Calculations on the reaction YCl3(PEt3)* + 3 H* (on O) → Y vacancy holding 3 H + YCl3(PEt3)(g) at a top Y atom (originally bonded to 5 O) on clean Y2O3(111) slab with the bixbyite structure (1.94 nm² slab cell) with rev-vdW-DF2//r2SCAN+rVV10 (remark: not checked against measurements; a state may be metastable) yield a desorption energy of the etch product of 6.04 eV.